Simulation summary

Calculations on GeIn2N4Zn (I-42m) with r2SCAN+rVV10 yield an elastic shear modulus of 71 GPa and a modulus of elasticity of 186 GPa.
With DFT-PBEsol, we obtain for NSr3Te (Pm-3m) an elastic shear modulus of 28 GPa and a modulus of elasticity of 69 GPa.
With r2SCAN+rVV10, we obtain for SiH (P-3m1) an elastic shear modulus of 20 GPa and a modulus of elasticity of 47 GPa.
With DFT-r2SCAN, we obtain for Dy15O25Tl (P1) an elastic shear modulus of 62 GPa and a modulus of elasticity of 164 GPa.
With DFT-r2SCAN, we obtain for Co2GaPa (Fm-3m) an elastic shear modulus of 53 GPa and a modulus of elasticity of 142 GPa.
With r2SCAN+U, we obtain for LaMn3Ti4O12 (Im-3) an elastic shear modulus of 103 GPa and a modulus of elasticity of 265 GPa.
Calculations on Cu3O12Sn2Ta2 (Pn-3) with r2SCAN+U yield an elastic shear modulus of 107 GPa and a modulus of elasticity of 276 GPa.
Calculations on LuTh2SiC (Cmcm) with DFT-r2SCAN yield an elastic shear modulus of 44 GPa and a modulus of elasticity of 112 GPa.
With DFT-r2SCAN, we obtain for BIrTa (Pnma) an elastic shear modulus of 157 GPa and a modulus of elasticity of 405 GPa.
Calculations on Hf2O5Sn (P2_1/c) with DFT-r2SCAN yield an elastic shear modulus of 40 GPa and a modulus of elasticity of 95 GPa.
With r2SCAN+rVV10, we obtain for Cs4ZnTe5 (C2/c) an elastic shear modulus of 8 GPa and a modulus of elasticity of 21 GPa.
With DFT-r2SCAN, we obtain for Bi2La4MgO4 (I4/mmm) an elastic shear modulus of 39 GPa and a modulus of elasticity of 101 GPa.
With DFT-r2SCAN, we obtain for N3Pt2Ti4 (P-3m1) an elastic shear modulus of 112 GPa and a modulus of elasticity of 292 GPa.
With r2SCAN+U, we obtain for O5SbV (Pnma) an elastic shear modulus of 43 GPa and a modulus of elasticity of 106 GPa.
With DFT-r2SCAN, we obtain for Cu3P2Pt5 (I4/mmm) an elastic shear modulus of 56 GPa and a modulus of elasticity of 154 GPa.
Calculations on OSSrZn (P6_3mc) with r2SCAN+rVV10 yield an elastic shear modulus of 34 GPa and a modulus of elasticity of 89 GPa.
Calculations on Ag33Sr20 (Cm) with r2SCAN+rVV10 yield an elastic shear modulus of 16 GPa and a modulus of elasticity of 42 GPa.
With DFT-r2SCAN, we obtain for BCo8Mn2Pt10 (R-3m) an elastic shear modulus of 79 GPa and a modulus of elasticity of 210 GPa.
With r2SCAN+U, we obtain for α-Mn2V2O7 (P-1) an elastic shear modulus of 34 GPa and a modulus of elasticity of 91 GPa.
Calculations on Ga3NbPt12 (P4/mmm) with DFT-r2SCAN yield an elastic shear modulus of 84 GPa and a modulus of elasticity of 226 GPa.
Calculations on C2GaHf4 (Cmcm) with DFT-r2SCAN yield an elastic shear modulus of 118 GPa and a modulus of elasticity of 288 GPa.
Calculations on Hg2Rh5RuTi7 (I4mm) with DFT-r2SCAN yield an elastic shear modulus of 48 GPa and a modulus of elasticity of 130 GPa.
Calculations on BNi2 (Pa-3) with DFT-r2SCAN yield an elastic shear modulus of 58 GPa and a modulus of elasticity of 160 GPa.
With DFT-r2SCAN, we obtain for Ir15Mo5Os4 (P-6m2) an elastic shear modulus of 212 GPa and a modulus of elasticity of 536 GPa.
Calculations on Sb2Se3 (P2_1/m) with r2SCAN+rVV10 yield an elastic shear modulus of 16 GPa and a modulus of elasticity of 40 GPa.
With r2SCAN+rVV10, we obtain for Ba4H17La3 (R-3) an elastic shear modulus of 25 GPa and a modulus of elasticity of 61 GPa.
With r2SCAN+rVV10, we obtain for Be2AlSbTe2 (Imm2) an elastic shear modulus of 37 GPa and a modulus of elasticity of 92 GPa.
With DFT-r2SCAN, we obtain for delafossite CrO2Pd an elastic shear modulus of 72 GPa and a modulus of elasticity of 192 GPa.
With DFT-r2SCAN, we obtain for F12Mg3Rh2 (P-42_1m) an elastic shear modulus of 28 GPa and a modulus of elasticity of 76 GPa.
Calculations on GaNiTa (F-43m) with DFT-r2SCAN yield an elastic shear modulus of 102 GPa and a modulus of elasticity of 257 GPa.
Calculations on CoRuP2 (Pmn21) with DFT-r2SCAN yield an elastic shear modulus of 107 GPa and a modulus of elasticity of 275 GPa.
With DFT-PBEsol, we obtain for HTc3 (P6_3/mmc) an elastic shear modulus of 184 GPa and a modulus of elasticity of 464 GPa.